## amorphous InGaZnO4 with a low mass density of 5.53 g cm⁻³, O atom (neighbours Zn at 2.05 Å (which has 4 O), In at 2.12 Å (5 O), In at 2.18 Å (3 O), In at 2.22 Å (6 O); 2.9 Å from the defect) at an O vacancy holding one H (charge 0; as H on metal; the missing O was bonded to 3 In and 1 Ga; nearest metals Ga at 1.9 Å, In at 2.3 Å, In at 2.5 Å, In at 2.8 Å and In at 2.9 Å)
r2SCAN results
remark: not checked against measurements; a learned potential made the glass; this form is never the stable one in HSE06
contact hyperfine parameter for O-17: -47.3 MHz
smallest-magnitude principal value of the ¹⁷O hyperfine tensor: -35.2 MHz
principal ¹⁷O hyperfine coupling constant of intermediate magnitude: -35.3 MHz
¹⁷O HFC tensor principal value of greatest magnitude: -71.5 MHz